Simulation summary

crystal	space group	theory	result
Sr3Tl6AsP5	Cm	r2SCAN	average distance d_avg from As to the 3 nearest atoms 2.778 Å; average distance d_avg from P to the 3 nearest atoms 2.715 Å
Si4AsN3O2	P1	HSE06	average distance d_avg from As to the 3 nearest atoms 2.240 Å
K2In2AsP	P-1	HSE06	average distance d_avg from As to the 3 nearest atoms 2.740 Å
K4In4As3P	P1	HSE06	average distance d_avg from As to the 3 nearest atoms 2.740 Å